α-SnO in P4/nmm was studied in r²SCAN+rVV10, where its calculated E_gap equals 0.00 eV. In experiments on it, the band gap is 0.7 eV.
Within rVV10, C4H8N2O2Se in P-1 (+3% uniaxial strain along [010], other dimensions held) (remark: doubtful) is found to have an average electron effective mass of 3.60 mₑ.